Calculated properties

Task: estimate the r²SCAN result for a (001)-oriented surface of monoclinic nickel zinc boride (Ni3ZnB2) in No. 12 (remark: on (001), next to Zn).
Answer: adsorption energy ΔE_ads of CO2 dissociated into neighboring fragments, calculated with r2SCAN 0.13 eV

Task: estimate the r²SCAN result for a (110)-oriented surface of cubic Li2AgSn intermetallic in No. 216 (remark: on (110), nearest to Ag and Li).
Answer: adsorption energy ΔE_ads of CO2 dissociated into neighboring fragments, calculated with r2SCAN -0.55 eV